TiPd4Cu3 (space group Im-3m), double counting: fixed, bands: r2scan, kelvin: 600; r2SCAN+DMFT at 600 K with a fixed double counting, paramagnetic; charge gap of the paramagnetic DMFT solution 0.0 eV; DMFT mass renormalization 1.30; Sommerfeld parameter γ per f.u. in dynamical mean-field theory (DMFT) 21.0 mJ/(mol K²); largest PM-state long-lived site magnetic moment along one axis calculated with DMFT 0.40 Bohr magnetons; largest DMFT instantaneous on-site magnetic moment (z component) 1.59 Bohr magnetons
Zr3Fe3Ga2Si (space group P-62m), double counting: fixed, bands: pbesol, kelvin: 600; PBEsol+DMFT at 600 K with a fixed double counting, paramagnetic; charge gap of the paramagnetic DMFT solution 0.0 eV; DMFT mass renormalization 2.10; Sommerfeld parameter γ per f.u. in dynamical mean-field theory (DMFT) 35.8 mJ/(mol K²); largest PM-state long-lived site magnetic moment along one axis calculated with DMFT 0.88 Bohr magnetons; largest DMFT instantaneous on-site magnetic moment (z component) 1.98 Bohr magnetons
V3O4 (space group I41md), double counting: following, kelvin: 600; PBEsol+DMFT at 600 K, paramagnetic; charge gap of the paramagnetic DMFT solution 0.0 eV; largest PM-state long-lived site magnetic moment along one axis calculated with DMFT 2.30 Bohr magnetons; largest DMFT instantaneous on-site magnetic moment (z component) 2.52 Bohr magnetons
Co2Al9 (space group P21/c); r2SCAN+DMFT at 600 K with a fixed double counting, paramagnetic; charge gap of the paramagnetic DMFT solution 0.0 eV; DMFT mass renormalization 1.07; largest DMFT instantaneous on-site magnetic moment (z component) 1.25 Bohr magnetons; largest PM-state long-lived site magnetic moment along one axis calculated with DMFT 0.04 Bohr magnetons
BaV4Sb12 (space group Im-3), double counting: fixed, kelvin: 600; PBEsol+DMFT at 600 K with a fixed double counting, paramagnetic; charge gap of the paramagnetic DMFT solution 0.0 eV; long-lived local magnetic moment (DMFT) 2.50 Bohr magnetons; instantaneous local moment from dynamical mean-field theory 2.93 Bohr magnetons
NbCr4C3 (space group R-3m), u: 5.2, double counting: fixed, bands: pbesol, kelvin: 600; PBEsol+DMFT at 600 K with U = 5.2 eV and a fixed double counting, paramagnetic; charge gap of the paramagnetic DMFT solution 0.0 eV; DMFT mass renormalization 1.80; Sommerfeld parameter γ per f.u. in dynamical mean-field theory (DMFT) 33.2 mJ/(mol K²); largest PM-state long-lived site magnetic moment along one axis calculated with DMFT 0.87 Bohr magnetons; largest DMFT instantaneous on-site magnetic moment (z component) 2.17 Bohr magnetons
Ti5V2FeC8 (space group I4/mmm), double counting: fixed, bands: pbesol, kelvin: 600; PBEsol+DMFT at 600 K with a fixed double counting, paramagnetic; charge gap of the paramagnetic DMFT solution 0.0 eV; DMFT mass renormalization 1.24; Sommerfeld parameter γ per f.u. in dynamical mean-field theory (DMFT) 9.3 mJ/(mol K²); largest PM-state long-lived site magnetic moment along one axis calculated with DMFT 0.38 Bohr magnetons; largest DMFT instantaneous on-site magnetic moment (z component) 1.74 Bohr magnetons
Nb2Mo2Mn8InAlSn2 (space group P4/mmm), double counting: fixed, bands: r2scan, kelvin: 600; r2SCAN+DMFT at 600 K with a fixed double counting, paramagnetic; charge gap of the paramagnetic DMFT solution 0.0 eV; largest PM-state long-lived site magnetic moment along one axis calculated with DMFT 0.94 Bohr magnetons; largest DMFT instantaneous on-site magnetic moment (z component) 2.21 Bohr magnetons